Simulation summary

1. Sc diffusion along the Σ11 symmetric tilt grain boundary of fcc Rh with boundary plane (113) and tilt axis [1$\bar{1}$0]: RPBE (remark: the same calculation in r2SCAN missed its lab check) migration energy of the substitutional scandium–rhodium vacancy complex along [1$\bar{1}$0] 1.54 eV, migration energy of the substitutional scandium–rhodium vacancy complex along [33$\bar{2}$] 2.19 eV